LAK run on hexavanadium tridecaoxide [C2/m] finished: magnetic moment = 0.21 μB/atom